TlYTe4 (P4/nmm, no. 129) by r²SCAN+rVV10 -> ρ_calc 7.20 g/cm^3, energy above the convex hull of competing phases 42 meV per atom, atomisation energy per atom 3.57 eV per atom, density of states at the Fermi level 0.20 per eV per atom
Ba2YBiO6(112) surface (C2/m, no. 12) by r2SCAN -> specific surface energy 1.1 J/m^2
Sc2NiAl (P4/mmm, no. 123) by r2SCAN -> magnetic moment per atom 0.0 μB per atom
Be4S5 (C2/c, no. 15) by r2SCAN -> computed band gap Eg 2.0 eV